Simulation summary

ZrSnS2Se2, sheet, under -0.5% of biaxial strain in its plane by PBEsol => lattice constant a 3.655 Å, lattice constant b 6.497 Å, height between the outermost atoms 3.219 Å